Simulation summary

| Compound | Symmetry | Case | experiment | Theory | Result |
|---|---|---|---|---|---|
| B1 BaSe | - | (001) in-plane biaxial strain of +1%, no out-of-plane cell relaxation | unstrained BaSe (NaCl structure, Fm-3m): smallest direct gap = 3.66 eV (2 K, at X) | HSE06@PBE | calculated minimum vertical band gap 2.974 eV |
| Al₂Ge | I4/mcm, No. 140 | - | - | DFT-PBEsol | crystallographic density D_x 3.864 g/cm³; average nearest-neighbor distance 2.712 Å; lattice parameter along the a axis 5.415 Å; lattice constant c 7.422 Å; mean distance between the aluminum site and the 15 closest atoms 3.260 Å |
| β-HgS | - | - | C11 = 81.3 GPa (cubic), C12 = 62.2 GPa (β, 300 K), C44 = 26.4 GPa (cubic) | DFT-PBEsol | Hill shear modulus 15.85 GPa; Young's modulus (Voigt–Reuss–Hill average) 43.72 GPa; elastic modulus C11 71.35 GPa; elastic modulus C12 54.69 GPa; elastic modulus C44 24.34 GPa; Poisson's ratio from the Hill-averaged bulk and shear moduli 0.379 |
| TaIrCo2 | P4/mmm | - | - | PET-OMAD-S (machine-learned potential) | V/N 12.7 A^3/atom |
| ordered ZnS₀.₅Te₀.₅ | R3m, No. 160 | uniaxial strain ∥ [0001]: -0.5% | unstrained ZnS0.5Te0.5 (alloy): band gap = 2.36 eV | DFT-PBEsol | calculated band-gap energy 0.27 eV |
| luzonite-type In₀.₂₅Ga₀.₇₅P | - | - | - | LAK | CBM effective mass 0.15 m₀ |
| NaNCO | R3m | +2.4% biaxial strain in the (0001) plane | - | DFT-PBEsol | incompressibility 23 GPa |
| Sc₂GaN₃ | I4/mmm, No. 139 | - | - | DFT-PBEsol | V/N 10.7 A^3/atom |